Simulation summary

Rh(hfac)(CO)2 adsorbed on Rh(111) precovered with 11.4 Al per nm² (1.57 nm² cell, hfac: hexafluoroacetylacetonate) was studied in r2SCAN+rVV10//rev-vdW-DF2 (remark: the same calculation in rev-vdW-DF2 missed its lab check on clean surfaces; the surface itself rearranges; it may split as it lands; the layer has a lower arrangement that the search missed; the search may have missed a lower arrangement of the layer; the slab's lower magnetic state isn't used; it binds differently on the clean surface), where its weakening of adsorption relative to the clean surface (positive if weaker) equals -1.81 eV.
HCOO adsorbed on Ir(211) precovered with 1.6 acac per nm² (1.82 nm² cell, acac: acetylacetonate) was studied in r2SCAN+rVV10//rev-vdW-DF2 (remark: the same calculation in rev-vdW-DF2 missed its lab check on clean surfaces; the layer rearranges into a lower form than its reference; the search may have missed a lower arrangement of the layer; the clean surface's cell may differ in width), where its weakening of adsorption relative to the clean surface (positive if weaker) equals 0.04 eV.
Within optB88-vdW//rev-vdW-DF2, CH$_{2}$OH on (0001)-oriented ruthenium with a preadsorbed MeCp density of 1.9 × 10¹⁴ cm⁻² (slab cell with a surface area of 1.59 nm²) (remark: the same calculation in rev-vdW-DF2 missed its lab check on clean surfaces; the clean surface's cell may differ in width) is found to have a weakening of adsorption relative to the clean surface (positive if weaker) of 0.02 eV.